According to DFT-r2SCAN, YCoNiP2 (space group I-4m2) has a max. atomic-sphere spin moment ms of 1.09 μ_B.